First-principles data

Formula & Space group & Method & Remark & Result \\
\hline
CrFeCuGa & P4mm & GGA-PBE & - & E_f 0.15 eV per atom \\
Hf4CN2 & I-4m2 & r²SCAN & - & calculated E_gap 0.00 eV \\
Sc8AlGaN10 & R-3m & GGA-PBE & doubtful: the gap is so narrow that the bands may be inverted & effective mass of electrons 0.29 m₀ \\
Hf2TiC3 & P-3m1 & PW91 & - & DOS within ~0.2 eV of EF 0.146 states/eV per atom \\
Pt2Sb3 & P63/mmc & PET-OMAD-S (machine-learned potential) & without LO-TO splitting & highest optical phonon frequency at Γ 158 cm-1 \\
SnGe2Te3 & P-3m1 & HSEsol & - & calculated smallest valence-to-conduction band gap at the same k-point 0.312 eV \\
YGaAl2N4 & P3m1 & LDA & - & effective mass of electrons 0.25 m₀ \\
TiZrS4 & P-6m2 & PBE+D3(BJ) & doubtful & DOS within ~0.2 eV of EF 0.299 states/eV per atom \\